Calculated properties

CaBi2SiO6 in P21/m, no. 11 by r²SCAN => volume 14.0 Å³/atom